Simulation summary

Pd₂Pt₄Nb(110) surface [C2/m], film thickness 10.7 Å; DFT-HSE06; computed band gap: 0.0 eV
PdIrRu [P3m1]; DFT-PBEsol; computed band gap: 0.0 eV
Ga3NP2 [Imm2], (010) surface, 5.5 Å film; evGW0@r²SCAN; computed band gap: 2.3 eV
Pt₃Cs₂Te₄(110) surface [Fmmm], film thickness 12.1 Å; HSEsol; computed band gap: 0.0 eV